r2SCAN-L gives Co3GePdSi3 [R3, rhombohedral] a formation enthalpy of -0.2 eV/atom.

HSE06 gives In4Sb3Se [Cmmm, orthorhombic] (remark: doubtful: it includes the strain energy of another functional's geometry) a formation enthalpy of -0.1 eV/atom.